First-principles data

[r2SCAN] Ti7P4 (C2/m) (remark: the magnetic order is undecided): net magnetic moment μ = 0.04 μB per atom